Simulation summary

Calculations on β-Ga2O3 (C2/m) with Mo on 1.67% of the Ga sites (6.3×10²⁰ cm⁻³) (periodic array of neutral dopants, site beside 6 O, at the undoped r2SCAN lattice, no spin-orbit coupling) with TASK on r2SCAN geometries (remark: not checked against measurements) yield a percentage contribution of molybdenum to the conduction band minimum (CBM) of 0.4 % and an exchange splitting of the conduction band minimum (minority minus majority spin) of 0.017 eV.
Calculations on β-Ga2O3 (C2/m) with 4.17% Mo occupancy of the Ga sublattice (N_Mo = 1.6×10²¹ cm⁻³) (ordered array of neutral impurities, 6 nearest-neighbor O, pure host's r2SCAN lattice, spin-orbit coupling neglected) with TASK on r2SCAN geometries (remark: not checked against measurements) yield a percentage contribution of molybdenum to the conduction band minimum (CBM) of 0.8 % and an exchange splitting of the conduction band minimum (minority minus majority spin) of 0.046 eV.